Calculated properties

GGA-PBEsol gives Zn4Sn2S3Se3 (space group Cm, No. 8) an elastic Debye temperature of 184.5 K and a hole mass (harmonic mean over directions) of 1.306 m_e.
GGA-PBEsol predicts that Cu2HgSiS4 (space group I-42m, No. 121) has an elastic Debye temperature of 299.0 K.
rVV10 gives CsCl-type USb an elastic Debye temperature of 180.2 K.
SevenNet-0 (machine-learned potential) gives In2Ga2P3Sb (space group Cm, No. 8) an elastic Debye temperature of 229.8 K.
GGA-PBEsol predicts that V4Fe2NiPtSn4 (space group I-4, No. 82) has an elastic Debye temperature of 311.4 K.
r2SCAN meta-GGA gives Sc3Au2Al2Zn2 (space group Cm, No. 8) an elastic Debye temperature of 345.5 K.
GGA-PBEsol predicts that SrLa2Te2F4 (space group I4/mmm, No. 139) has an elastic Debye temperature of 307.3 K.
vdW-DF2 predicts that YPtP (space group P-6m2, No. 187) has an elastic Debye temperature of 240.2 K.